With mBEEF, we obtain for a (110)-oriented V4Cr5 surface in I4/mmm (6.1 Å film) a theoretical band gap of 0.00 eV.
Calculations on Ca2RhPd3Ge4 in P-4m2 with HSE yield a D(E) averaged from about 0.4 eV below to about 0.4 eV above EF of 0.351 states/eV per atom.
With GGA-PBEsol, we obtain for Al substituting for Ge in Yb2SnGe2 in P4/mbm (1 in 12) (remark: doubtful: the average over energy may be far from the value at the Fermi level itself, and can even change the other way) a D(E) averaged from about 0.4 eV below to about 0.4 eV above EF of 4.075 states/eV per atom.
Calculations on a Sc_Se^0 center (next to 1 Ca and 5 Sc) in CaScSe2 in P4/nmm (32-atom cell) with rMS-RPBEl yield a D(E) averaged from about 0.4 eV below to about 0.4 eV above EF of 0.443 states/eV per atom.